DFT results

According to r²SCAN+rVV10, one Re atom on a free-standing h-BN monolayer with a four-atom vacancy (one B atom plus its three nearest neighbors removed) (remark: this method missed its lab check; the path didn't fully converge) has a transition-state energy for passing through the sheet, relative to bulk Re of 4.31 eV and an energy relative to an adatom on the pristine sheet at the transition state for passing through of -3.42 eV.
At the HSE06 ΔSCF on r²SCAN+rVV10 geometries level, a C atom (bonded to 3 H and S) of intact adsorbed MeSH on bare α-Al2O3(0001) (coverage 0.73 per nm²) (remark: its lab check passed, but had no case like this) shows a C 1s binding energy (referenced to the vacuum level of the adsorbate-free surface, calibrated to one measured line) of 291.40 eV.
According to GGA-PBEsol, the band of the bend of GeH bonded to three Si (2 modes per cell) at the reacting site before the step H* + H* → H2(g) (at the two atoms of one dimer (Si-H and Ge-H)) on otherwise pristine 2×1-reconstructed silicon (001) surface (slab model with a cell area of 2.4 nm²) (remark: not checked against measurements; rough, from few k-points) has a total in-plane IR intensity per cell (both components added) of 370 km/mol.
According to rev-vdW-DF2, WCl5(ads) on clean Mo(110) (not dissociated, surface concentration 0.89E14 cm-2) (remark: at best metastable, as a reacted form is lower in r2SCAN+rVV10) has a closest bonding distance of adsorbate W to surface Mo of 2.58 Å.
According to LAK on r²SCAN geometries, an O atom (bonded to 2 In, 1 Ga and 1 Zn; to 2 In and 1 Zn without the defect; 2.82 Å from the defect) at an O vacancy holding two H (charge +2; as one H on metal and a hydroxyl; the missing O was bonded to 3 In and 1 Zn; nearest metals In at 2.1 Å, In at 2.1 Å, In at 2.6 Å, Zn at 2.7 Å and Ga at 3.2 Å) in a-InGaZnO4 (cooling rate 3 K/ps) (remark: such values missed their lab check; a learned potential made the glass) has a C_Q(¹⁷O) of -3.26 MHz.
At the RPBE//r²SCAN+rVV10 level, the etch step (*O)GeF3 + HF(g) → *OH + GeF4(g) (HF breaking the last Ge-O back bond; once the site has reacted with 2 HF; Ge in place of the reacting Si atom; the site also has a dative bond to *OH) on hydroxylated α-cristobalite SiO2(101) (4.9 OH/nm², single silanols) (lateral cell size: 1.63 nm²) (remark: r2SCAN+rVV10 missed its lab check on barriers; the reference surface relaxed to a lower form; the saddle covers only part of the step) shows an activation barrier relative to the adsorbed reactants of 1.11 eV, a TS energy relative to isolated reactants of 0.87 eV and an overall barrier height (greatest energy of any state above any preceding one, desorption steps included) of 1.11 eV.
According to r²SCAN, Mg segregant at the Ta-terminated Cu(111)/WC-type TaN(0001) coincidence interface (one solute atom per 0.66 nm², with TaN strained -0.6% and -0.6% to fit a 4:3 surface-cell match at 30° rotation) (remark: not checked against measurements; an idealized interface, with no sites tried inside the TaN; the host has moments that may be an artifact; the conductor would break within itself first) has a surface segregation energy, substitutional solute in bulk Cu to the TaN fracture surface, negative if bound of -0.73 eV.
According to r²SCAN-D4/SMD//B3LYP-D4 with no outer waters, the aqueous conversion of [Ni(H2P2O7)(H2O)5] (octahedral, triplet, ligand bound by 1 phosphoryl O, protonated at phosphoryl O ×2) to [Ni(H2P2O7)(H2O)4] (octahedral, triplet, ligand bound by 2 phosphoryl O, protonated at phosphoryl O ×2) (balanced by liquid water; ligand, in any protonation state: pyrophosphate) (remark: not checked against measurements) has a standard Gibbs energy difference (products − reactants) at 25 °C of -6.8 kJ mol⁻¹.
At the ωB97X-D3(BJ) level, gaseous [(LiCl)2]⁺ (doublet, cation of: lithium chloride dimer) shows a harmonic vibrational frequency of mode 1 of 6 (ascending order) of 52 1/cm, a harmonic vibrational frequency of mode 2 of 6 (ascending order) of 264 1/cm, a harmonic vibrational frequency of mode 3 of 6 (ascending order) of 267 1/cm, a harmonic vibrational frequency of mode 4 of 6 (ascending order) of 268 1/cm, a harmonic vibrational frequency of mode 5 of 6 (ascending order) of 409 1/cm and a harmonic vibrational frequency of mode 6 of 6 (ascending order) of 426 1/cm.
According to scalar-relativistic CCSD(T), an isolated pair of neutral Li and Os atoms (lowest electronic state found, classical scattering by the repulsive part of the potential, by centre-of-mass energy) (remark: not checked against measurements) has a diffusion cross section at 100 eV of 2.07 Å², a diffusion cross section at 300 eV of 1.14 Å², a diffusion cross section at 1000 eV of 0.523 Å² and a diffusion cross section at 3000 eV of 0.222 Å².
At the rev-vdW-DF2 level, iPr-amd adsorbed on Co/Si-terminated CoSi(100) (iPr-amd: N,N'-diisopropylacetamidinate) shows a net Bader charge of the adsorbate of -0.67 e, a Δφ on adsorption at 1.56 nm² per adsorbate of -0.84 eV and a maximum harmonic vibrational wavenumber of the adsorbate of 3117 1/cm.
According to HSE06 on r²SCAN geometries, an In atom (bonded to 6 O; 3.17 Å from the defect) at interstitial H (charge -1; as H on metal; nearest metals Ga at 1.6 Å, Ga at 2.1 Å, Ga at 3.1 Å, In at 3.2 Å and In at 3.2 Å) in amorphous In-Ga-Zn-O (In:Ga:Zn = 3:1:1) (remark: such values missed their lab check, which had only other elements; a learned potential made the glass; usually not the lowest form at this charge; the sign means little, as η is near 1) has an indium-115 quadrupolar coupling C_Q of -198 MHz.
At the ωB97M-V/SMD//B3LYP-D4 level, the aqueous cleavage of the Si-C bond of Si(CH2SiH3)2(OH)-CH2SiH3 (a cluster model of SiC or SiCO) by water (3 further explicit waters, in pure water, direct path with no adduct) (remark: this method missed its lab check) shows an effective activation Gibbs energy at 25 °C (maximum rise above the lowest preceding minimum, reactants included) of 183.3 kJ mol⁻¹ and a log10 of the pseudo-first-order Eyring rate constant per bond in s⁻¹ at 25 °C in pure water of -19.3.
At the HSE06 (relaxed in HSE06) level, F_O in amorphous In-Ga-Zn-O (In:Ga:Zn = 5:1:6) (mean over sites, E_F = E_CBM, vs. ½F2 and ½O2) (remark: a learned potential made the glass; not checked against measurements; some sites trap no further electrons) shows an E_form, charge state +1 of -1.26 eV.
According to r²SCAN on r²SCAN+rVV10 geometries, a Cl atom (in Cl4W; bonded to W; one of 2 alike) of reacted WCl6 (split into Cl4W (on Ni and Si) and 2 × Cl (on Si)) on clean NiSi(010) (Pnma setting, b the shortest axis) (areal coverage of 0.89 per square nanometer) (remark: the thin slab distorts; the surface is metastable, as it has a lower form; other products may be lower) has a ground-state partial charge on Cl from Bader analysis of -0.53 e, a Cl Bader charge (core-hole state, incl. hole charge) of 0.00 e, a number of electrons gained by the adsorbate on core-hole formation from Bader analysis, which overestimates the charge transfer of 0.80 and a difference between the highest and lowest initial-state Cl 2p3/2 shifts of like atoms of 0.30 eV.
At the PBEsol + transition-state theory with r²SCAN vibrations level, the Ru adatom on hcp Ru(10-12) (ideal cut, lowest-energy termination) (remark: the same calculation in r2SCAN missed its lab check) shows a log10 D_defect (cm²/s) at 300 °C, ∥ [010] of -11.9, a decimal logarithm of the thickness-weighted surface mass diffusivity δD in cm³/s at 100 °C, [010] direction of -30.1, a decimal logarithm of the thickness-weighted surface mass diffusivity δD in cm³/s at 300 °C, [010] direction of -23.2 and a decimal logarithm of the thickness-weighted surface mass diffusivity δD in cm³/s at 400 °C, [010] direction of -21.2.
According to r²SCAN+rVV10, a shorted capacitor of wurtzite Al0.67Sc0.33N (0001) between Pt(111) electrodes (12 cation planes thick, ordered alloy with zigzag chains of the rarer cation, fcc Pt strained to fit the film, abrupt single-domain model) (remark: not checked against measurements) has a second in-plane principal strain ε_2 of the electrode lattice-matched to the film (tension positive) of 1.3 % and a principal strain ε_max of the electrode constrained to the film lattice (negative if compressive) of 1.8 %.
At the r²SCAN level, Hf0.5Zr0.5O2 (polar orthorhombic, No. 29) doped with In and Ta on 6.25% and 6.25% of the cation sites respectively (0 GPa, Hf14Zr14In2Ta2O64 quasirandom supercell, single configuration, single domain, 1-axis on the long axis, 3-axis on the polarization vector as defined from cubic fluorite) (remark: not checked against measurements) shows a piezoelectric coefficient d33 of -1.8 pm/V, a piezoelectric coefficient d31 of -5.4 pm/V, a piezoelectric coefficient d32 of -1.8 pm/V, a piezoelectric coefficient d15 of -4.1 pm/V, a piezoelectric coefficient d24 of 7.4 pm/V and a clamped-film piezoelectric coefficient d33,f along c of -3.76 pm/V.
At the r²SCAN+rVV10 level, the etch step (*Si)2(*SiH)GeF + HF(g) → (*Si)2GeF2 + *SiH2 (HF breaking the Ge-Si dimer bond) on Si0.5Ge0.5(100)-(2×1), with one H on each dimer atom (at a site where one Ge atom starts bonded to F at 1.76, Si at 2.40, Si at 2.41, Si at 2.45 Å, 1.22 nm² cell) (remark: not checked against measurements; one random arrangement of the alloy) shows an E_ads of the reactant prior to reaction (more negative = stronger binding) of -0.48 eV and a reaction energy from the separated reactants to the product of -0.77 eV.
According to rev-vdW-DF2, the band of the symmetric Si-H stretch of SiH3 bonded to Si (2 modes per cell) at the reacting site after the step Si2H6(g) → SiH3* + SiH3* (at the two atoms of one dimer (bare Si and bare Si)) on otherwise H-covered Si0.25Ge0.75(001)-2×1 (2.5 nm² cell) (remark: the product may have lower forms) has an average interatomic distance in the bonds that stretch of 1.497 Å.
At the ωB97M-V//ωB97X-D3(BJ) level, vapor-phase SiF2 insertion into a bond of SiHCl3 producing SiHF2SiCl3 (remark: this method missed its lab check on activation energies) shows a ΔH‡ (298 K, singlet path, vs. separated reactants) of 128.7 kJ mol⁻¹.
At the r²SCAN-D4//ωB97X-D3(BJ) level, the gas-phase dissociative ionization e⁻ + Al(NMe2)2 → Al(NMe2)⁺ + NMe2 + 2 e⁻ (remark: not checked against measurements) shows a thermodynamic threshold energy at 0 K of 9.77 eV.
At the DD-r²SCAN level, Pt at the Hf position (Pt_Hf) in HZO in Pc, No. 7 (total magnetic moment 1 μB for q = -3 and 0 μB for q = -4) (remark: it has rearranged away from the named sites; one charge is never the lowest (negative U); one vibration describes it poorly; such values missed their lab check) shows a Huang-Rhys parameter for charge state -3, from the relaxed geometry of charge state -4 of 99, an effective harmonic phonon energy of the q = -3 potential energy curve in the -3/-4 configuration coordinate diagram of 13 meV, a Huang-Rhys parameter for charge state -4, from the relaxed geometry of charge state -3 of 73 and an effective harmonic phonon energy of the q = -4 potential energy curve in the -3/-4 configuration coordinate diagram of 19 meV.
At the ωB97M(2)//PBE0-D3(BJ) level, the gas-phase reaction SnH3(NHMe) → SnH2 + MeNH2 (remark: not checked against measurements) shows an enthalpy of reaction at 298 K of 70.2 kJ mol⁻¹.